Calculated properties

Task: estimate the PBE result for Hf3SnO8 [P-4m2] (at 12 GPa).
Answer: hole effective mass (harmonic mean over directions) 1.473 mₑ

Task: estimate the PBE+D3(BJ) result for WSeTe [P-6m2].
Answer: hole effective mass (harmonic mean over directions) 0.580 mₑ

Task: estimate the SCAN result for Zr$_2$HfBa$_3$O$_9$ [Amm2, orthorhombic] (fixed Ba$_3$HfTi$_2$O$_9$ cell) (remark: doubtful).
Answer: hole effective mass (harmonic mean over directions) 1.215 mₑ

Task: estimate the PBE result for Zn$_3$S$_2$Se [Cm, monoclinic].
Answer: hole effective mass (harmonic mean over directions) 0.392 mₑ

Q: What does GFN1-xTB (tight binding) give for MoW$_3$S$_8$ [Imm2, orthorhombic] (shear strain of +0.75% between the [100] and [010] directions)?
A: The hole effective mass (harmonic mean over directions) is 1.014 mₑ.

Task: estimate the PBEsol result for Zr$_3$HfO$_8$ [Cmmm, orthorhombic] (remark: doubtful).
Answer: hole effective mass (harmonic mean over directions) 0.701 mₑ

Q: What does PBEsol give for InAsO$_4$ [P3$_1$21, trigonal] (remark: doubtful)?
A: The hole effective mass (harmonic mean over directions) is 5.774 mₑ.

Q: What does LDA give for Ga$_2$CS [R3m, rhombohedral]?
A: The hole effective mass (harmonic mean over directions) is 0.299 mₑ.

Q: What does rev-vdW-DF2 give for CdPbSSe [R3m, rhombohedral]?
A: The hole effective mass (harmonic mean over directions) is 0.500 mₑ.

Task: estimate the LDA result for LaBiSc2O6 [P-3m1].
Answer: hole effective mass (harmonic mean over directions) 1.513 mₑ

Task: estimate the rev-vdW-DF2 result for Al$_6$Se$_5$S [Cm, monoclinic].
Answer: hole effective mass (harmonic mean over directions) 0.426 mₑ

Q: What does GLLB-SC give for ZnCdSSe [Pm]?
A: The hole effective mass (harmonic mean over directions) is 0.339 mₑ.